Relaxed structures from a DFT study of Cr on Ga's site in Ga7AlAs8 (F-43m)

They can include metastable forms and reference structures, such as a clean host or a free molecule. Learned potentials proposed many of the starting structures, and made any amorphous part.

A periodic cell (Al4As32CrGa27, atomic moments summing to 2.6 μB), relaxed in r2SCAN with forces of up to 0.11 eV/Å left:
64
Lattice="0 11.3396 0 -11.3396 0 0 0 0 11.3396" pbc="T T T"
Ga -11.328 0.007 0.003
Ga -2.825 2.842 -0.001
Al -5.672 11.337 0.005
As -7.086 1.423 1.411
As -9.899 4.277 1.388
As -4.253 4.256 1.412
As -7.074 7.1 1.407
As -1.407 7.085 1.41
As -9.916 9.92 1.415
As -4.254 9.915 1.41
As -1.419 1.412 1.452
Ga -8.512 0.016 2.83
Ga -5.668 2.835 2.833
Cr -11.326 2.855 2.817
Ga -8.49 5.683 2.811
Ga -2.826 5.669 2.826
Ga -5.661 8.505 2.826
Ga 0.001 8.505 2.832
Ga -2.846 11.325 2.832
As -7.088 4.257 4.244
As -9.916 7.087 4.245
As -7.087 9.925 4.25
As -9.975 1.404 4.265
As -4.255 1.414 4.253
As -1.423 4.215 4.259
As -4.253 7.08 4.258
As -1.417 9.918 4.251
Ga -5.668 0 5.668
Ga -8.511 2.839 5.653
Ga -2.849 2.835 5.684
Ga -11.328 5.665 5.661
Al -5.672 5.662 5.669
Ga -8.501 8.506 5.668
Ga -2.834 8.505 5.663
Al -0.009 11.317 5.691
As -7.087 1.418 7.082
As -1.418 1.417 7.09
As -9.916 4.254 7.088
As -4.255 4.258 7.093
As -7.08 7.089 7.079
As -1.417 7.087 7.081
As -9.917 9.915 7.092
As -4.25 9.922 7.085
Ga -8.502 -0.001 8.501
Ga -2.834 0.005 8.502
Ga -11.338 2.835 8.502
Ga -5.661 2.841 8.502
Ga -8.496 5.681 8.5
Ga -2.829 5.67 8.503
Ga -11.326 8.505 8.503
Ga -5.667 8.508 8.499
As -9.915 1.422 9.921
As -4.252 1.41 9.929
As -7.074 4.26 9.907
As -1.407 4.258 9.921
As -9.919 7.093 9.915
As -4.248 7.091 9.917
As -7.08 9.927 9.917
As -1.418 9.926 9.921
Ga -8.489 2.855 11.324
Al -11.317 5.677 11.329
Ga -5.666 5.677 11.33
Ga -8.497 8.508 11.326
Ga -2.829 8.504 11.338

A periodic cell (Al8As64CrGa55, charge -1, atomic moments summing to 3.2 μB), relaxed in r2SCAN:
128
Lattice="-11.3396 0 11.3396 0 11.3396 11.3396 -11.3396 11.3396 0" pbc="T T T"
Ga -5.67 5.672 0.008
Ga -8.527 8.509 0.038
As -1.368 1.448 1.4
As -4.253 4.255 1.41
As -7.085 7.08 1.419
As -9.927 9.905 1.45
Ga -2.789 0.013 2.802
Ga -5.665 2.836 2.827
Ga -2.837 5.669 2.833
Ga -11.306 8.489 2.841
Ga -5.675 8.508 2.834
Ga -8.519 11.302 2.832
As -4.24 1.412 4.24
As -4.252 7.09 4.244
As -12.74 9.919 4.247
As -9.919 12.757 4.245
As -7.078 4.248 4.251
As -1.418 4.262 4.261
As -9.914 7.071 4.262
As -7.081 9.924 4.259
Ga -5.668 0.002 5.667
Ga -2.836 2.838 5.67
Ga -11.332 5.673 5.666
Al -5.672 5.68 5.661
Ga -14.168 8.513 5.662
Ga -8.501 8.506 5.668
Al -11.338 11.348 5.662
Ga -5.671 11.328 5.666
Ga -8.505 14.167 5.666
As -7.096 1.413 7.088
As -9.92 4.267 7.068
As -4.265 4.253 7.074
As -12.759 7.086 7.082
As -7.085 7.089 7.086
As -1.424 7.069 7.069
As -15.598 9.919 7.088
As -9.926 9.927 7.081
As -4.261 9.924 7.072
As -12.757 12.756 7.088
As -7.079 12.756 7.087
As -9.919 15.594 7.084
Ga -8.548 0.023 8.533
Ga -5.671 2.837 8.501
Ga -11.323 2.855 8.491
Ga -14.175 5.669 8.509
Ga -8.502 5.67 8.499
Ga -2.84 5.661 8.496
Ga -17.032 8.52 8.517
Ga -11.336 8.503 8.499
Ga -5.665 8.507 8.499
Ga -0.034 8.491 8.497
Ga -14.178 11.34 8.504
Ga -8.498 11.335 8.502
Ga -2.821 11.298 8.502
Ga -11.341 14.18 8.503
Ga -5.652 14.164 8.514
Ga -8.51 17.014 8.513
As -9.956 1.475 9.932
As -12.754 4.26 9.918
As -7.077 4.262 9.919
As -15.603 7.091 9.92
As -9.919 7.088 9.921
As -4.26 7.074 9.914
As -18.453 9.931 9.94
As -12.758 9.919 9.922
As -7.076 9.927 9.928
As -1.428 9.898 9.895
As -15.593 12.757 9.922
As -9.919 12.758 9.919
As -4.223 12.751 9.92
As -12.754 15.596 9.926
As -7.079 15.593 9.92
As -9.925 18.436 9.922
Ga -8.513 2.848 11.321
Al -11.337 5.67 11.337
Ga -5.669 5.672 11.332
Ga -14.182 8.504 11.342
Ga -8.496 8.503 11.336
Ga -2.824 8.498 11.3
Ga -11.339 11.341 11.338
Al -5.649 11.346 11.334
Al -17.027 11.351 11.339
Ga -14.178 14.18 11.338
Ga -8.5 14.18 11.339
Al -11.342 17.025 11.337
Ga -14.151 2.833 11.355
As -15.605 9.929 12.747
As -4.231 9.924 12.74
As -7.082 12.753 12.749
As -9.927 15.598 12.746
As -9.919 4.265 12.759
As -12.757 7.086 12.752
As -7.076 7.09 12.761
As -9.921 9.919 12.754
As -18.453 12.752 12.755
As -12.759 12.757 12.756
As -15.6 15.592 12.759
As -12.755 18.434 12.755
Ga -11.347 2.849 14.179
Ga -11.343 8.502 14.176
Ga -14.18 11.335 14.173
Ga -8.499 11.341 14.171
Ga -17.025 14.162 14.165
Ga -11.337 14.181 14.171
Ga -19.839 17.01 14.176
Ga -14.167 17.012 14.165
Ga -8.502 17.003 14.174
Ga -16.987 19.855 14.167
As -9.916 7.091 15.596
As -12.753 9.927 15.592
As -7.083 9.919 15.591
As -15.597 12.756 15.59
As -9.922 12.755 15.585
As -18.42 15.593 15.598
As -12.757 15.593 15.595
As -15.585 18.424 15.591
Ga -11.342 5.67 17.005
Ga -14.178 8.506 17.005
Ga -8.509 8.515 17.023
Al -11.342 11.349 17.013
Ga -14.169 14.165 17.015
Ga -8.505 14.179 17.002
Al -17.006 17.014 17.011
As -9.94 9.925 18.432
As -12.755 12.756 18.436
As -15.592 15.592 18.424
As -18.427 18.425 18.43
Cr -22.669 22.66 22.66

A periodic cell (Al8As64CrGa55, charge +1, atomic moments summing to 2 μB), relaxed in r2SCAN:
128
Lattice="-11.3396 0 11.3396 0 11.3396 11.3396 -11.3396 11.3396 0" pbc="T T T"
As -1.396 1.404 1.397
As -4.255 4.259 1.425
As -7.085 7.09 1.422
As -9.931 9.939 1.407
As -4.253 1.427 4.254
As -7.085 4.26 4.252
As -1.424 4.258 4.257
As -9.914 7.091 4.252
As -4.254 7.089 4.254
As -12.754 9.93 4.256
As -7.083 9.917 4.254
As -9.924 12.76 4.257
Al -5.668 5.672 5.669
Ga -8.507 8.511 5.678
Al -11.337 11.344 5.675
Ga -14.171 14.174 5.68
As -7.083 1.427 7.085
As -9.911 4.259 7.083
As -4.252 4.259 7.086
As -12.755 7.092 7.087
As -7.082 7.088 7.083
As -1.422 7.091 7.088
As -15.587 9.924 7.087
As -9.924 9.929 7.089
As -4.252 9.916 7.085
As -12.751 12.757 7.088
As -7.086 12.761 7.087
As -9.919 15.594 7.086
Ga -8.505 5.682 8.508
Ga -11.336 8.509 8.506
Ga -5.677 8.51 8.509
Ga -14.171 11.344 8.506
Ga -8.504 11.343 8.505
Ga -16.997 14.174 8.507
Ga -11.337 14.176 8.505
Ga -14.168 17.004 8.509
As -9.937 1.408 9.938
As -12.753 4.261 9.923
As -7.08 4.259 9.914
As -15.589 7.091 9.919
As -9.925 7.091 9.926
As -4.249 7.091 9.915
As -18.419 9.928 9.92
As -12.755 9.926 9.922
As -7.088 9.929 9.925
As -1.405 9.94 9.933
As -15.589 12.757 9.926
As -9.921 12.76 9.922
As -4.257 12.76 9.927
As -12.751 15.592 9.925
As -7.085 15.593 9.919
As -9.92 18.424 9.922
Al -11.338 5.676 11.34
Ga -14.171 8.509 11.339
Ga -8.504 8.509 11.338
Cr -22.674 11.334 11.337
Al -17.002 11.342 11.339
Ga -11.338 11.343 11.339
Al -5.674 11.343 11.339
Ga -14.17 14.176 11.338
Ga -8.504 14.176 11.338
Ga -17.005 17.015 11.349
Al -11.336 17.006 11.338
Ga -19.83 14.189 11.355
Ga -14.181 19.839 11.359
As -9.92 4.26 12.756
As -12.751 7.092 12.752
As -7.086 7.092 12.757
As -15.587 9.929 12.753
As -9.921 9.926 12.756
As -4.255 9.929 12.757
As -18.416 12.761 12.753
As -12.754 12.759 12.756
As -7.088 12.757 12.753
As -15.588 15.594 12.757
As -9.923 15.592 12.753
As -12.753 18.422 12.754
Ga -14.169 5.683 14.171
Ga -16.999 8.512 14.169
Ga -11.338 8.508 14.172
Ga -14.171 11.342 14.172
Ga -8.504 11.343 14.172
Ga -19.83 11.364 14.185
Ga -22.662 14.189 14.184
Ga -17.006 14.182 14.179
Ga -11.337 14.176 14.172
Ga -5.678 14.174 14.172
Ga -19.837 17.013 14.178
Ga -14.177 17.011 14.179
Ga -8.508 17.005 14.169
Ga -17.007 19.843 14.178
Ga -11.358 19.839 14.183
Ga -14.181 22.668 14.182
As -9.918 7.091 15.591
As -12.751 9.929 15.588
As -7.086 9.925 15.589
As -15.588 12.762 15.591
As -9.924 12.757 15.59
As -18.424 15.596 15.593
As -12.756 15.594 15.59
As -15.592 18.427 15.594
Ga -14.168 8.511 16.999
Al -11.336 11.342 17.003
Ga -17.006 11.353 17.009
Ga -19.838 14.18 17.008
Ga -14.177 14.182 17.009
Ga -8.505 14.174 16.999
Ga -22.667 17.014 17.01
Al -17.007 17.01 17.007
Ga -11.347 17.014 17.007
Ga -19.836 19.842 17.008
Ga -14.175 19.843 17.008
Ga -17.007 22.671 17.009
As -9.918 9.928 18.421
As -12.751 12.76 18.418
As -15.592 15.597 18.425
As -18.421 18.425 18.423
Ga -14.183 11.364 19.832
Ga -17.006 14.18 19.839
Ga -11.354 14.189 19.832
Ga -19.837 17.011 19.838
Ga -14.176 17.012 19.838
Ga -22.657 19.839 19.834
Ga -17.006 19.842 19.838
Ga -19.833 22.667 19.835
Ga -14.182 14.188 22.663
Ga -17.008 17.014 22.667
Ga -19.832 19.84 22.658

A periodic cell (Al8As64CrGa55, charge -1, atomic moments summing to 3.2 μB), relaxed in r2SCAN:
128
Lattice="-11.3396 0 11.3396 0 11.3396 11.3396 -11.3396 11.3396 0" pbc="T T T"
Ga -5.666 5.667 0.003
Ga -8.527 8.502 0.034
As -1.368 1.469 1.422
As -4.25 4.256 1.411
As -7.08 7.076 1.414
As -9.923 9.887 1.46
Ga -2.789 0.035 2.809
Ga -5.659 2.832 2.83
Ga -8.496 5.661 2.836
Ga -5.673 8.501 2.834
Ga -8.523 11.312 2.838
Ga -0.014 2.86 2.854
Ga -11.314 8.481 2.856
As -4.244 1.412 4.245
As -4.257 7.083 4.248
As -12.748 9.925 4.242
As -7.079 4.243 4.251
As -1.422 4.27 4.265
As -9.913 7.064 4.273
As -7.08 9.924 4.258
As -9.926 12.761 4.25
Ga -5.668 0.008 5.666
Ga -8.501 2.832 5.667
Ga -2.835 2.833 5.665
Ga -11.34 5.667 5.671
Al -5.668 5.664 5.667
Ga -14.172 8.519 5.659
Ga -8.497 8.501 5.673
Ga -2.84 8.5 5.662
Al -11.335 11.339 5.66
Ga -5.669 11.336 5.668
Ga -8.507 14.171 5.665
As -7.095 1.411 7.089
As -4.258 4.243 7.085
As -9.917 4.264 7.074
As -12.761 7.094 7.08
As -7.079 7.082 7.087
As -1.425 7.063 7.06
As -15.598 9.925 7.088
As -9.919 9.926 7.084
As -4.256 9.925 7.076
As -12.753 12.753 7.079
As -7.079 12.763 7.087
As -9.918 15.595 7.086
Ga -8.545 0.024 8.522
Ga -5.678 2.831 8.502
Ga -11.335 2.858 8.486
Ga -14.177 5.68 8.505
Ga -8.504 5.674 8.503
Ga -2.838 5.662 8.496
Ga -17.033 8.524 8.514
Ga -11.337 8.507 8.499
Ga -5.665 8.505 8.5
Ga -0.02 8.475 8.474
Ga -14.178 11.347 8.501
Ga -8.498 11.34 8.5
Ga -2.817 11.314 8.499
Ga -11.341 14.175 8.498
Ga -5.65 14.166 8.514
Ga -8.508 17.016 8.511
As -9.984 1.442 9.909
As -7.096 4.249 9.926
As -12.761 4.266 9.914
As -15.603 7.098 9.919
As -9.924 7.091 9.924
As -4.25 7.085 9.921
As -18.459 9.93 9.933
As -12.759 9.925 9.919
As -7.078 9.928 9.921
As -1.386 9.902 9.86
As -15.603 12.752 9.926
As -9.92 12.758 9.92
As -4.224 12.754 9.926
As -12.757 15.59 9.92
As -7.081 15.591 9.918
As -9.93 18.428 9.922
Ga -8.543 2.824 11.32
Al -11.339 5.667 11.338
Ga -5.671 5.669 11.332
Ga -14.18 8.507 11.341
Ga -8.498 8.508 11.335
Ga -2.797 8.519 11.3
Al -17.03 11.339 11.341
Ga -11.338 11.34 11.337
Al -5.646 11.339 11.333
Ga -14.18 14.174 11.335
Ga -8.496 14.174 11.34
Al -11.338 17.009 11.337
Ga -14.147 2.836 11.362
Cr -11.339 22.648 11.35
As -4.215 9.933 12.744
As -7.074 12.751 12.749
As -9.922 4.264 12.765
As -12.755 7.09 12.752
As -7.075 7.098 12.758
As -15.6 9.927 12.755
As -9.919 9.925 12.757
As -18.454 12.752 12.751
As -12.758 12.758 12.756
As -15.597 15.592 12.757
As -9.92 15.59 12.755
As -12.747 18.431 12.752
Ga -14.175 5.672 14.171
Ga -8.501 5.678 14.171
Ga -11.342 8.506 14.175
Ga -5.643 8.523 14.162
Ga -14.18 11.339 14.175
Ga -8.498 11.346 14.173
Ga -17.029 14.168 14.163
Ga -11.336 14.175 14.176
Ga -14.171 17.019 14.164
As -9.918 7.093 15.595
As -12.758 9.926 15.592
As -7.078 9.925 15.586
As -15.601 12.763 15.588
As -9.925 12.753 15.594
As -18.427 15.598 15.593
As -12.761 15.596 15.589
As -15.591 18.429 15.592
Ga -11.339 5.667 17.004
Ga -8.503 8.517 17.014
Al -11.342 11.339 17.016
Ga -14.176 14.174 17.01
Al -17.009 17.012 17.009
As -9.929 9.921 18.428
As -12.758 12.762 18.422
As -15.592 15.598 18.426
As -18.427 18.429 18.426

A periodic cell (Al8As64CrGa55, charge -2, atomic moments summing to 3.8 μB), relaxed in r2SCAN:
128
Lattice="-11.3396 0 11.3396 0 11.3396 11.3396 -11.3396 11.3396 0" pbc="T T T"
Ga -2.816 2.819 0.044
Ga -5.669 5.67 0.01
Ga -8.52 8.524 0.043
As -1.417 1.42 1.417
As -4.258 4.261 1.413
As -7.079 7.082 1.41
As -9.916 9.92 1.425
Ga -2.816 0.046 2.817
Ga -5.662 2.843 2.842
Ga -0.043 2.819 2.816
Ga -8.498 5.68 2.84
Ga -2.841 5.666 2.841
Ga -11.296 8.521 2.819
Ga -5.676 8.5 2.84
Ga -8.517 11.3 2.819
As -12.751 9.929 4.235
As -9.926 12.755 4.234
As -4.258 1.413 4.258
As -7.086 4.256 4.252
As -1.412 4.261 4.257
As -9.928 7.082 4.26
As -4.253 7.089 4.253
As -7.078 9.929 4.259
Ga -5.668 0.012 5.668
Ga -8.497 2.843 5.675
Ga -2.841 2.844 5.662
Ga -11.329 5.67 5.668
Al -5.669 5.672 5.668
Ga -0.011 5.67 5.67
Ga -14.161 8.518 5.656
Ga -8.498 8.5 5.661
Ga -2.84 8.5 5.676
Al -11.339 11.342 5.652
Ga -5.668 11.331 5.669
Ga -8.515 14.163 5.657
As -7.079 1.413 7.079
As -9.925 4.262 7.079
As -4.253 4.256 7.086
As -12.756 7.086 7.085
As -7.085 7.088 7.084
As -1.41 7.083 7.08
As -15.592 9.922 7.085
As -9.921 9.924 7.076
As -4.259 9.928 7.079
As -12.756 12.76 7.076
As -7.084 12.758 7.085
As -9.919 15.594 7.085
Ga -8.52 0.046 8.52
Ga -11.294 2.82 8.519
Ga -5.676 2.843 8.497
Ga -14.161 5.657 8.516
Ga -8.497 5.666 8.497
Ga -2.84 5.68 8.497
Ga -17.021 8.517 8.516
Ga -11.332 8.503 8.499
Ga -5.662 8.499 8.497
Ga -0.042 8.524 8.521
Ga -14.176 11.348 8.5
Ga -8.501 11.334 8.5
Ga -2.818 11.299 8.518
Ga -11.345 14.179 8.5
Ga -5.655 14.163 8.516
Ga -8.516 17.024 8.516
As -9.917 1.425 9.917
As -12.75 4.236 9.926
As -7.079 4.263 9.925
As -15.593 7.085 9.92
As -9.922 7.08 9.922
As -4.259 7.082 9.927
As -18.443 9.929 9.925
As -12.759 9.921 9.919
As -7.077 9.924 9.921
As -1.424 9.921 9.918
As -15.6 12.759 9.921
As -9.92 12.76 9.919
As -4.234 12.754 9.927
As -12.757 15.604 9.919
As -7.085 15.594 9.919
As -9.926 18.446 9.926
Ga -8.519 2.821 11.294
Al -11.338 5.654 11.339
Ga -5.668 5.67 11.329
Ga -14.178 8.502 11.345
Ga -8.5 8.503 11.332
Ga -2.818 8.521 11.296
Cr -22.673 11.337 11.336
Al -17.024 11.341 11.337
Ga -11.338 11.34 11.338
Al -5.653 11.342 11.339
Ga -14.175 14.179 11.331
Ga -8.501 14.179 11.345
Al -11.337 17.027 11.337
As -18.441 12.754 12.749
As -12.75 18.444 12.75
As -9.925 4.236 12.751
As -12.756 7.079 12.755
As -7.085 7.087 12.756
As -15.6 9.923 12.755
As -9.92 9.921 12.759
As -4.235 9.929 12.751
As -12.758 12.759 12.757
As -7.077 12.76 12.756
As -15.591 15.593 12.757
As -9.92 15.604 12.756
Ga -8.516 5.658 14.161
Ga -11.346 8.502 14.178
Ga -5.656 8.518 14.161
Ga -14.177 11.333 14.177
Ga -8.5 11.348 14.177
Ga -17.021 14.163 14.162
Ga -11.331 14.179 14.175
Ga -14.161 17.023 14.161
As -9.921 7.085 15.593
As -12.756 9.923 15.6
As -7.085 9.922 15.592
As -15.592 12.759 15.592
As -9.921 12.759 15.6
As -18.427 15.592 15.59
As -12.757 15.593 15.591
As -15.591 18.428 15.591
Ga -8.516 8.517 17.021
Al -11.337 11.34 17.024
Ga -14.162 14.163 17.021
Al -17.008 17.009 17.008
As -9.924 9.929 18.443
As -12.749 12.753 18.441
As -15.59 15.592 18.427
As -18.425 18.427 18.425

A periodic cell (Al8As64CrGa55, atomic moments summing to 2.6 μB), relaxed in r2SCAN with forces of up to 0.11 eV/Å left:
128
Lattice="-11.3396 0 11.3396 0 11.3396 11.3396 -11.3396 11.3396 0" pbc="T T T"
Ga -8.493 8.51 0.02
As -1.393 1.398 1.364
As -4.252 4.25 1.415
As -7.074 7.077 1.424
As -9.865 9.926 1.486
Ga -14.157 11.338 2.82
Ga -11.333 14.152 2.822
Ga -11.323 8.505 2.855
Ga -8.461 11.337 2.88
As -4.245 1.411 4.246
As -1.411 4.243 4.246
As -7.081 4.253 4.248
As -9.916 7.076 4.267
As -4.251 7.073 4.254
As -12.756 9.924 4.256
As -7.06 9.911 4.278
As -9.915 12.757 4.263
Ga -8.499 2.837 5.665
Ga -11.341 5.666 5.675
Al -5.667 5.663 5.672
Ga -14.174 8.504 5.67
Ga -8.503 8.503 5.681
Ga -17.009 11.337 5.671
Al -11.339 11.341 5.67
Ga -14.171 14.17 5.669
As -7.091 1.417 7.092
As -9.917 4.252 7.084
As -4.244 4.252 7.086
As -12.758 7.086 7.089
As -7.082 7.081 7.088
As -1.418 7.088 7.085
As -15.593 9.922 7.09
As -9.925 9.925 7.089
As -4.271 9.914 7.065
As -12.753 12.756 7.088
As -7.09 12.763 7.09
As -9.921 15.599 7.097
Ga -8.518 0.002 8.515
Ga -5.667 2.837 8.503
Ga -8.502 5.668 8.506
Ga -17.015 8.507 8.509
Ga -11.336 8.502 8.505
Ga -5.674 8.504 8.506
Ga -14.175 11.345 8.506
Ga -8.505 11.338 8.506
Ga -11.343 14.177 8.509
Ga -14.172 17.011 8.508
As -9.973 1.413 9.927
As -7.095 4.241 9.925
As -12.754 4.252 9.922
As -15.59 7.088 9.918
As -9.922 7.082 9.923
As -4.249 7.093 9.925
As -18.429 9.93 9.927
As -12.756 9.923 9.92
As -7.086 9.924 9.926
As -1.455 9.991 9.877
As -15.594 12.76 9.924
As -9.922 12.759 9.924
As -4.267 12.762 9.915
As -12.753 15.6 9.928
As -7.097 15.6 9.922
As -9.93 18.451 9.934
Al -11.339 5.667 11.338
Ga -5.672 5.667 11.338
Ga -14.173 8.504 11.34
Ga -8.504 8.502 11.337
Ga -2.824 8.53 11.327
Al -17.008 11.342 11.34
Ga -11.34 11.341 11.339
Al -5.668 11.341 11.338
Ga -19.858 14.152 11.342
Ga -14.173 14.179 11.336
Ga -8.506 14.177 11.343
Al -11.341 17.023 11.341
Cr -11.305 22.597 11.353
As -9.926 4.247 12.752
As -12.753 7.086 12.753
As -7.087 7.084 12.756
As -15.589 9.925 12.754
As -9.919 9.924 12.755
As -4.251 9.926 12.755
As -18.42 12.755 12.761
As -12.755 12.762 12.755
As -7.085 12.756 12.753
As -15.587 15.601 12.756
As -9.926 15.599 12.752
As -12.747 18.452 12.752
Ga -14.169 5.666 14.17
Ga -8.508 5.663 14.171
Ga -16.997 8.502 14.175
Ga -11.339 8.505 14.172
Ga -5.669 8.506 14.172
Ga -14.173 11.341 14.172
Ga -8.504 11.345 14.174
Ga -17.008 14.182 14.172
Ga -11.335 14.179 14.172
Ga -5.668 14.17 14.172
Ga -14.167 17.028 14.167
Ga -8.504 17.006 14.175
As -9.92 7.088 15.59
As -12.755 9.925 15.588
As -7.088 9.924 15.593
As -15.59 12.763 15.589
As -9.921 12.761 15.592
As -18.424 15.599 15.591
As -12.756 15.601 15.585
As -15.593 18.431 15.591
Ga -14.173 8.503 16.999
Ga -8.508 8.508 17.013
Al -11.34 11.343 17.002
Ga -17.007 11.35 17.01
Ga -19.843 14.185 17.012
Ga -14.175 14.185 17.003
Ga -22.674 17.007 17.006
Al -17.009 17.014 17.008
As -9.927 9.93 18.425
As -12.762 12.759 18.407
As -15.594 15.6 18.422
As -18.425 18.432 18.423
Ga -11.352 8.525 19.848
Ga -14.217 11.354 19.799
Ga -17.014 14.187 19.842
Ga -11.35 14.176 19.83
Ga -14.173 17.004 19.845
Ga -19.851 17.032 19.851
Ga -14.175 14.168 22.669
Ga -17.004 17.008 22.674

A periodic cell (Al4As32CrGa27, charge +1, net moment 2 μB), relaxed in HSE06 with forces of up to 0.10 eV/Å left:
64
Lattice="0 11.3396 0 -11.3396 0 0 0 0 11.3396" pbc="T T T"
Ga -8.508 2.83 -0.001
Al -0.006 5.66 0.006
Ga -2.843 8.499 0.009
Al -5.68 11.332 0.003
Cr -0.047 11.293 0.037
As -7.081 1.426 1.41
As -1.418 1.441 1.416
As -9.913 4.255 1.409
As -4.252 4.255 1.419
As -7.086 7.089 1.421
As -1.416 7.084 1.409
As -9.898 9.922 1.415
As -4.255 9.927 1.411
Ga -8.485 0.035 2.846
Ga -5.667 2.837 2.834
Ga -11.305 2.854 2.847
Ga -8.506 5.674 2.833
Ga -2.838 5.68 2.833
Ga -5.659 8.503 2.833
Ga -0.013 8.496 2.835
Ga -2.84 11.326 2.837
As -4.25 1.415 4.247
As -7.093 4.25 4.246
As -9.924 7.092 4.25
As -7.082 9.916 4.249
As -1.411 9.925 4.249
As -9.929 1.41 4.264
As -1.426 4.256 4.25
As -4.265 7.075 4.258
Ga -5.669 0.007 5.673
Ga -8.506 2.836 5.67
Ga -2.841 2.838 5.666
Ga -11.333 5.67 5.671
Al -5.68 5.658 5.67
Ga -8.499 8.501 5.667
Ga -2.837 8.502 5.65
Al -0.007 11.334 5.673
As -7.097 1.414 7.089
As -1.415 1.425 7.077
As -9.926 4.246 7.09
As -4.257 4.253 7.086
As -7.085 7.083 7.086
As -1.425 7.094 7.082
As -9.916 9.926 7.075
As -4.246 9.912 7.083
Ga -2.851 0.039 8.486
Ga -5.675 2.834 8.497
Ga -0.008 2.828 8.506
Ga -8.503 5.665 8.499
Ga -2.835 5.67 8.497
Ga -11.301 8.491 8.486
Ga -5.67 8.504 8.498
Ga -8.513 11.332 8.506
As -4.272 1.413 9.928
As -7.089 4.248 9.919
As -1.412 4.258 9.912
As -9.929 7.066 9.926
As -4.247 7.091 9.913
As -7.085 9.926 9.912
As -1.424 9.917 9.89
As -9.978 1.363 9.973
Ga -2.848 2.852 11.3
Ga -5.669 5.672 11.326
Ga -8.49 8.489 11.3

A periodic cell (Al4As32CrGa27, net moment 3 μB), relaxed in HSE06:
64
Lattice="0 11.3396 0 -11.3396 0 0 0 0 11.3396" pbc="T T T"
Al -0.015 5.663 0.012
Ga -2.853 8.486 0
Al -5.677 11.326 0.012
As -7.094 1.419 1.406
As -1.43 1.376 1.425
As -9.921 4.247 1.406
As -4.254 4.244 1.408
As -7.097 7.086 1.408
As -1.426 7.085 1.425
As -9.964 9.91 1.425
As -4.255 9.913 1.424
Ga -8.519 0.01 2.822
Ga -11.33 2.821 2.822
Ga -5.672 2.827 2.829
Ga -8.512 5.667 2.829
Ga -2.839 5.663 2.833
Ga -5.677 8.5 2.833
Ga -0.003 8.488 2.85
Ga -2.853 11.337 2.85
As -1.414 4.246 4.248
As -7.087 4.253 4.242
As -7.095 9.925 4.247
As -9.934 1.406 4.26
As -4.263 1.416 4.26
As -9.924 7.077 4.259
As -4.257 7.082 4.252
As -1.427 9.913 4.253
Ga -5.674 0.008 5.671
Ga -8.505 2.835 5.658
Ga -2.833 2.83 5.668
Ga -11.332 5.667 5.671
Al -5.674 5.666 5.666
Ga -8.51 8.507 5.669
Ga -2.839 8.501 5.672
Al -0.013 11.327 5.67
As -7.077 1.43 7.076
As -1.41 1.418 7.086
As -9.91 4.262 7.076
As -4.249 4.256 7.079
As -7.083 7.091 7.079
As -1.415 7.089 7.093
As -9.922 9.93 7.086
As -4.251 9.925 7.093
Ga -8.493 0.023 8.486
Ga -2.827 0.012 8.515
Ga -11.316 2.846 8.486
Ga -5.66 2.837 8.501
Ga -8.503 5.681 8.5
Ga -2.831 5.664 8.508
Ga -11.327 8.513 8.515
Ga -5.676 8.509 8.508
As -9.89 1.45 9.883
As -4.267 1.404 9.932
As -1.406 4.245 9.917
As -7.079 4.261 9.907
As -9.935 7.072 9.933
As -4.261 7.079 9.915
As -7.094 9.934 9.918
As -1.431 9.909 9.957
Cr -11.322 0.018 11.316
Ga -8.494 2.846 11.311
Ga -2.826 2.82 11.325
Ga -5.673 5.668 11.325
Ga -8.519 8.514 11.324

A periodic cell (Al4As32CrGa27, charge -1, net moment 4 μB), relaxed in HSE06:
64
Lattice="0 11.3396 0 -11.3396 0 0 0 0 11.3396" pbc="T T T"
Ga -2.804 2.806 0.027
Al -0.007 5.66 0.002
Ga -8.541 8.529 0.013
Al -5.678 11.333 0.003
As -7.101 1.416 1.408
As -9.922 4.247 1.412
As -4.251 4.249 1.413
As -7.09 7.096 1.408
As -1.414 7.093 1.408
As -9.959 9.932 1.438
As -4.234 9.932 1.404
As -1.389 1.434 1.488
Ga -2.83 0.026 2.839
Ga -5.675 2.827 2.824
Ga -8.508 5.671 2.822
Ga -2.835 5.68 2.824
Ga -11.327 8.5 2.841
Ga -5.659 8.515 2.817
Ga -8.524 11.33 2.829
Ga -0.009 2.86 2.865
As -7.088 4.253 4.245
As -4.271 7.078 4.249
As -7.081 9.925 4.244
As -9.928 1.416 4.265
As -4.266 1.416 4.258
As -1.427 4.276 4.266
As -9.921 7.077 4.256
As -1.42 9.922 4.251
Ga -5.671 0 5.666
Ga -8.501 2.832 5.669
Ga -2.832 2.827 5.668
Ga -11.335 5.669 5.666
Al -5.679 5.662 5.675
Ga -8.509 8.513 5.662
Ga -2.842 8.501 5.656
Al -0.007 11.333 5.676
As -7.071 1.418 7.08
As -1.414 1.416 7.095
As -4.251 4.245 7.086
As -9.914 4.267 7.075
As -7.094 7.09 7.083
As -1.432 7.063 7.061
As -9.922 9.923 7.089
As -4.262 9.916 7.079
Ga -8.512 0.037 8.498
Ga -11.303 2.838 8.495
Ga -5.656 2.824 8.516
Ga -8.505 5.674 8.512
Ga -2.836 5.66 8.51
Ga -5.68 8.507 8.51
Ga -0.02 8.475 8.47
Ga -2.823 11.306 8.506
As -9.905 1.439 9.9
As -4.237 1.398 9.935
As -1.413 4.236 9.92
As -7.073 4.259 9.923
As -9.935 7.085 9.925
As -4.268 7.074 9.92
As -7.105 9.929 9.919
As -1.421 9.853 9.874
Ga -8.51 2.836 11.301
Ga -5.67 5.669 11.336
Ga -2.832 8.5 11.302
Cr -0.041 11.337 11.324
